Computed values

| Crystal | Symmetry | Case | Theory | Remark | Result |
|---|---|---|---|---|---|
| RhAgP<sub>2</sub>O<sub>8</sub> | C2/m | Vac<sub>P</sub><sup>0</sup> center, 36-atom host supercell | r2SCAN-L | - | mean density of states in a window of roughly ±0.4 eV centred on E<sub>F</sub> 0.337 states/eV per atom; spin polarisation near the Fermi level 11.58 %; net magnetic moment of the simulation cell (spin only) 3.123 μ_B; maximum site-projected spin moment 0.629 μ_B |
| KNaC2 | Pnma | (010) surface, 5.4 Å film | HSE | - | conduction band minimum below the vacuum level 0.79 eV |
| VSnS<sub>4</sub> | Pmn2<sub>1</sub> | 2D sheet, 1 layer thick | r2SCAN+D3(BJ) | doubtful | E<sub>vac</sub> − E<sub>VBM</sub> 6.24 eV |
| FeTaTe3 | P21/m | - | r2SCAN+D3(BJ) | - | magnetization M 0.44 μB per atom |